Mo3P [I-42m]
functional: GGA-PBE
density of states within about 0.4 eV of the Fermi level: 0.700 states/eV per atom

TiZr2Al [R-3m], -0.8% uniaxial strain along [11-20]
functional: GGA-PBE
density of states within about 0.4 eV of the Fermi level: 1.006 states/eV per atom
largest spin moment on one atom: 1.216 μB
energy relative to the unstrained cell: 0.220 meV/atom
uniaxial stress, positive in tension: -0.418 GPa

hexagonal Ti$_{2}$MoAlC$_{2}$ [P6$_{3}$mc]
functional: GGA-PBE
density of states within about 0.4 eV of the Fermi level: 0.357 states/eV per atom

monoclinic NbTi$_{3}$O$_{8}$ [P2/m], -1% biaxial strain in the (010) plane
functional: rSCAN
remark: doubtful
density of states within about 0.4 eV of the Fermi level: 0.333 states/eV per atom

orthorhombic Ti$_{3}$MoSi$_{8}$ [C222]
functional: LDA
density of states within about 0.4 eV of the Fermi level: 0.332 states/eV per atom

Mn2Fe2Co10NiPd [I4/mmm], +2% biaxial strain in the (001) plane
functional: GGA-PBE
density of states within about 0.4 eV of the Fermi level: 1.313 states/eV per atom
spin polarisation near the Fermi level: -14.96 %
largest spin moment on one atom: 2.797 μB

orthorhombic ordered SnW$_{0.5}$Mo$_{0.5}$S$_{4}$ [Pmm2], +3% uniaxial strain along [100]
functional: LDA
density of states within about 0.4 eV of the Fermi level: 0.317 states/eV per atom

hexagonal MgAg$_{2}$ [P6$_{3}$/mmc]
functional: GGA-PBE
remark: doubtful: the k-mesh, or the interpolation on it, may be too coarse
density of states within about 0.4 eV of the Fermi level: 0.373 states/eV per atom